ScAlN2 (C2/m), -3% uniaxial strain along [001] | PBEsol | calculated smallest valence-to-conduction band gap at the same k-point 1.474 eV
VTaO4 (Cmmm) | PBE | bulk modulus B 203 GPa
Eu<sub>2</sub>Si<sub>5</sub>N<sub>8</sub> (Pmn2<sub>1</sub>) | PBE+U | ΔH<sub>f</sub> -1.38 eV per atom
BaPbPI (Pmm2), 1.5 GPa | HSE06 | calculated band gap 0.47 eV